r2SCAN-D4//ωB97X-D3(BJ) predicts that the gas-phase dissociative electron attachment e⁻ + ZnPh2 → ZnPh + Ph⁻ (remark: not checked against measurements) has a thermochemical threshold at 0 K of 2.45 eV.
CCSD(T)//ωB97X-D3(BJ) gives the gas-phase ion-pair formation e⁻ + WF(OH) → WF⁺ + OH⁻ + e⁻ (remark: not checked against measurements; a ground state's spin is unsure) a thermochemical threshold at 0 K of 11.64 eV.
B2GP-PLYP-D3(BJ)//ωB97X-D3(BJ) predicts that the gas-phase electron-impact dissociative ionization e + GeF3(OH) → GeF3⁺ + OH + 2e (remark: not checked against measurements) has a thermochemical threshold at 0 K of 14.50 eV.
PBE0-D3(BJ)//ωB97X-D3(BJ) gives electron-impact cracking of HfCl3 gas to HfCl2⁺ + Cl + 2e⁻ (remark: not checked against measurements) a thermochemical threshold at 0 K of 12.64 eV.
CCSD(T)//ωB97X-D3(BJ) gives the gas-phase dissociative electron attachment e⁻ + CrS → Cr + S⁻ (remark: not checked against measurements) a thermochemical threshold at 0 K of 1.14 eV.
r2SCAN-D4//ωB97X-D3(BJ) predicts that the gas-phase dissociative ionization e⁻ + MoCp2(OH) → MoCp(OH) + Cp⁺ + 2 e⁻ (remark: not checked against measurements) has a thermochemical threshold at 0 K of 11.29 eV.
CCSD(T)//ωB97X-D3(BJ) predicts that the gas-phase dissociative electron attachment e⁻ + Te(OMe)2 → Te(OMe)⁻ + OCH3 (remark: not checked against measurements) has a thermochemical threshold at 0 K of 0.57 eV.
B2GP-PLYP-D3(BJ)//ωB97X-D3(BJ) predicts that the gas-phase dissociative electron attachment e⁻ + NiCpH → NiH⁻ + Cp (remark: not checked against measurements; a ground state's spin is unsure) has a thermochemical threshold at 0 K of 2.75 eV.
B2GP-PLYP-D3(BJ)//ωB97X-D3(BJ) gives the gas-phase dissociative electron attachment e⁻ + TeMe(NHMe) → Te(NHMe)⁻ + CH3 (remark: not checked against measurements) a thermochemical threshold at 0 K of 0.55 eV.
ωB97M-V//ωB97X-D3(BJ) predicts that the ion-pair process e⁻ + BO(OH) → [BO]⁻ + [OH]⁺ + e⁻ (gas phase) (remark: not checked against measurements) has a thermochemical threshold at 0 K of 16.53 eV.
CCSD(T)//ωB97X-D3(BJ) predicts that the gas-phase electron-impact dissociative ionization e + W(OH)3 → W(OH)2⁺ + OH + 2e (remark: not checked against measurements; a ground state's spin is unsure) has a thermochemical threshold at 0 K of 11.19 eV.
B2GP-PLYP-D3(BJ)//ωB97X-D3(BJ) gives the gas-phase dissociative ionization e⁻ + Ti(vinyl)(OMe)3 → Ti(vinyl)(OMe)2⁺ (rearranged) + OCH3 + 2 e⁻ (remark: not checked against measurements) a thermochemical threshold at 0 K of 10.60 eV.
PBE0-D3(BJ)//ωB97X-D3(BJ) predicts that the formation of the SiClBr2⁺/Br⁻ ion pair in electron collisions with free SiClBr3 molecules (remark: not checked against measurements) has a thermochemical threshold at 0 K of 8.23 eV.
B2GP-PLYP-D3(BJ)//ωB97X-D3(BJ) predicts that the gas-phase electron-impact dissociative ionization e + YCl3(CO) → YCl3⁺ + CO + 2e (remark: not checked against measurements) has a thermochemical threshold at 0 K of 11.27 eV.
B2GP-PLYP-D3(BJ)//ωB97X-D3(BJ) gives the gas-phase ion-pair formation e⁻ + InMe(dmae) → In(dmae)⁺ + CH3⁻ + e⁻ (dmae: 2-dimethylaminoethoxo) (remark: not checked against measurements) a thermochemical threshold at 0 K of 8.29 eV.
CCSD(T)//ωB97X-D3(BJ) predicts that the gas-phase dissociative electron attachment e⁻ + Ir(allyl)(CO) → Ir(CO) + allyl⁻ (remark: not checked against measurements) has a thermochemical threshold at 0 K of 2.55 eV.